{"compound": "a-GaZnO (Ga:Zn = 5:1)", "system": "Ga atom (with a share of the trapped electrons; neighbours O at 1.95, 1.97, 2.09 and 2.24 Å; nearest metal Zn at 2.34 Å; 3.68 Å from the defect) at interstitial H (charge -1; as a hydroxyl; nearest metals Zn at 2.5 Å, Ga at 2.5 Å, Zn at 2.6 Å, Ga at 2.8 Å and Ga at 3.0 Å)", "method": "HSE06 ΔSCF on r²SCAN geometries", "remark": "not checked against measurements; a learned potential made the glass; metals trap two of the electrons; without the cell's charged background, about 0.2 eV higher per unit of positive charge", "core-level Ga 2p binding-energy shift (relative to its element's mean in the defect-free film) [eV]": -1.19}
{"compound": "amorphous mixed oxide of indium, gallium and zinc in the atomic proportions 1:3:2", "system": "Ga atom (neighbours O at 1.83, 1.86 and 1.96 Å; H at 1.56 Å; nearest metal Ga at 2.90 Å; 1.56 Å from the defect) at an O vacancy holding two H (charge +2; as one H on metal and a hydroxyl; the missing O was bonded to 2 Ga and 2 Zn; nearest metals Zn at 1.5 Å, Ga at 1.9 Å, Zn at 2.2 Å, Ga at 2.3 Å and Ga at 3.3 Å)", "method": "LAK ΔSCF on r²SCAN geometries", "remark": "not checked against measurements; a learned potential made the glass; without the cell's charged background, about 0.2 eV higher per unit of positive charge", "core-level Ga 2p binding-energy shift (relative to its element's mean in the defect-free film) [eV]": 0.53}
{"compound": "4H-carborundum", "system": "defect pair of Ga replacing Si and the F interstitial (Ga_Si–F_i), 4H polytype, charge 0, on the Si site with 4 C at 1.89 to 1.90 Å, atom: Ga with 1 F at 1.83 Å, 3 C at 1.91 to 1.96 Å and 1 Si at 2.64 Å, part of the defect", "method": "HSE06 ΔSCF on r²SCAN geometries", "remark": "such values missed their lab check, which had only other elements", "core-level Ga 2p binding-energy shift (relative to Ga on Si's site at charge -1) [eV]": 1.18}
{"compound": "a-GaZnO (Ga:Zn = 1:2)", "system": "Ga atom (neighbours O at 1.83, 1.83, 1.84 and 1.92 Å; nearest metal Zn at 3.05 Å), defect-free quenched configuration #3", "method": "LAK ΔSCF on r²SCAN geometries", "remark": "not checked against measurements; a learned potential made the glass", "core-level Ga 2p binding-energy shift (relative to its element's mean in the defect-free film) [eV]": -0.34}
{"compound": "a-InGaO (In:Ga = 1:1)", "system": "Ga atom (with a share of the trapped electrons; neighbours O at 1.87, 1.89 and 1.89 Å; nearest metal Ga at 2.40 Å; 3.89 Å from the defect) at interstitial H (charge -1; as a hydroxyl; nearest metals Ga at 2.6 Å, In at 2.6 Å, In at 2.6 Å, Ga at 3.1 Å and In at 3.2 Å)", "method": "r²SCAN ΔSCF", "remark": "not checked against measurements; a learned potential made the glass; it may ionize in a larger cell; metals trap two of the electrons, and in HSE06 such forms are almost never as stable as charge +1; includes a lasting rearrangement of the glass; without the cell's charged background, about 0.2 eV higher per unit of positive charge", "core-level Ga 2p binding-energy shift (relative to its element's mean in the defect-free film) [eV]": -0.97}
{"compound": "amorphous In-Ga-Zn oxide (In:Ga:Zn = 1:2:1)", "system": "Ga atom (neighbours O at 1.80, 1.85 and 1.86 Å; H at 1.58 Å; nearest metal Zn at 2.98 Å; 1.58 Å from the defect) at an O vacancy with one H 2.4 Å away (charge -1; as H on metal; the missing O was bonded to 3 Ga; the metals nearest to the vacant site are Ga at 1.4 Å, Zn at 2.0 Å, Ga at 2.3 Å, Zn at 3.0 Å and Ga at 3.2 Å)", "method": "LAK ΔSCF on r²SCAN geometries", "remark": "not checked against measurements; a learned potential made the glass; metals trap two of the electrons, and in HSE06 such forms are almost never as stable as charge +1; without the cell's charged background, about 0.2 eV higher per unit of positive charge", "core-level Ga 2p binding-energy shift (relative to its element's mean in the defect-free film) [eV]": -0.22}
{"compound": "pseudomorphic Al0.25Ga0.75N/GaN(0001)", "system": "Ga atom (bonded to 4 N at 1.91 to 1.96 Å; 3.7 Å from the defect's centre; 3.6 Å into the Al0.25Ga0.75N from the interface at the N face (000-1) of GaN) at interstitial H (charge -1; 0.3 Å into the Al0.25Ga0.75N from the interface at the N face (000-1) of GaN) in a stack", "method": "r²SCAN ΔSCF on HSE06 geometries", "remark": "atoms' shifts narrowly missed their lab check; one small model of the interface; the alloy is an ordered stand-in; includes this model's interface dipole", "core-level Ga 2p binding-energy shift (relative to the mean line inside the GaN without the defect) [eV]": -0.38}
{"compound": "Al2O3 on Al0.25Ga0.75N(0001)", "system": "Ga atom (bonded to 1 O at 1.85 Å and 2 N at 1.89 Å; 2.3 Å from the defect's centre; 0.8 Å into the Al0.25Ga0.75N from the interface at the Ga face (0001) of Al0.25Ga0.75N) at an N vacancy with added F (charge +2; 1.4 Å into the Al0.25Ga0.75N from the interface at the Ga face (0001) of Al0.25Ga0.75N) in a stack", "method": "HSE06 ΔSCF", "remark": "atoms' shifts narrowly missed their lab check; one small model of the interface; the glass has partly ordered", "core-level Ga 2p binding-energy shift (relative to the mean line inside the Al0.25Ga0.75N without the defect) [eV]": 2.27}
{"compound": "a-InGaO (In:Ga = 1:5)", "system": "Ga atom (neighbours O at 1.80, 1.84, 1.90 and 2.11 Å; nearest metal Ga at 2.96 Å; 1.79 Å from the defect) at an O vacancy (charge +2; the missing O was bonded to 3 Ga; nearest metals Ga at 1.8 Å, Ga at 1.9 Å, Ga at 3.3 Å, Ga at 3.5 Å and Ga at 3.6 Å)", "method": "LAK ΔSCF on r²SCAN geometries", "remark": "not checked against measurements; a learned potential made the glass; includes a lasting rearrangement of the glass; without the cell's charged background, about 0.2 eV higher per unit of positive charge", "core-level Ga 2p binding-energy shift (relative to its element's mean in the defect-free film) [eV]": 0.83}
{"compound": "a-InGaO (In:Ga = 3:1)", "system": "nearest metal to an H on metal at an O vacancy holding one H (charge +1)", "method": "LAK ΔSCF on r²SCAN geometries", "remark": "not checked against measurements; a learned potential made the glass; without the cell's charged background, about 0.2 eV higher per unit of positive charge; some sites aren't minima in HSE06; some sites include a lasting rearrangement of the glass", "core-level Ga 2p binding-energy shift (relative to its element's mean in the defect-free film, mean over 10 sites where that is Ga) [eV]": 0.18, "core-level Ga 2p binding-energy shift (relative to its element's mean in the defect-free film, lowest of 10 sites where that is Ga) [eV]": -0.13, "core-level Ga 2p binding-energy shift (relative to its element's mean in the defect-free film, highest of 10 sites where that is Ga) [eV]": 0.48, "core-level Ga 2p binding-energy shift (relative to its element's mean in the defect-free film, mean over the 7 sites where it's bonded to 3 O and 1 H) [eV]": 0.18, "core-level Ga 2p binding-energy shift (relative to its element's mean in the defect-free film, mean over the 3 sites where it's bonded to 4 O and 1 H) [eV]": 0.16}
{"compound": "zinc-blende gallium monophosphide", "space_group": "F-43m", "system": "defect pair of O replacing P and the H interstitial (O_P–H_i), charge 0, atom: Ga with 1 O at 1.99 Å and 3 P at 2.34 to 2.40 Å, 2.0 Å from the defect", "method": "HSE06 ΔSCF on r²SCAN geometries", "remark": "such values missed their lab check, which had only other elements; one k-point can split like atoms by about 0.3 eV", "core-level Ga 2p binding-energy shift (relative to the perfect crystal) [eV]": 0.40}
{"compound": "zinc-blende GaAs", "space_group": "F-43m", "system": "Si on As's site next to Zn on Ga's site, charge 0, atom: Ga with 1 Si at 2.38 Å and 3 As at 2.46 to 2.50 Å, 2.4 Å from the defect", "method": "HSE06 ΔSCF on r²SCAN geometries", "remark": "such values missed their lab check, which had only other elements; one k-point can split like atoms by about 0.3 eV; less sure, as charge may have moved towards the hole", "core-level Ga 2p binding-energy shift (relative to the perfect crystal) [eV]": -0.38}